Computed values

Mg2HgZnO4 (space group Amm2), (010) surface, 15.9 Å film by revPBE+D3(BJ) → electron affinity 4.88 eV
Si<sub>2</sub>N<sub>2</sub>O (disilicon dinitride oxide), (110) film, thickness ≈ 9 Å, P substituted for the outermost N by HSE06@PBE → electron affinity 3.48 eV